DFT results

Ag7AuGa2Sb in Cm by DFT (LDA) (remark: doubtful) → Au8Ga2Sb–Ag8Ga2Sb mixing energy (C2/m endmembers as reference) -10.28 meV per atom